Within DFT (PBE), Nb2WMo2(101) in I4/mmm, No. 139 (12.6 Å thick) is found to have an electron work function of 3.50 eV.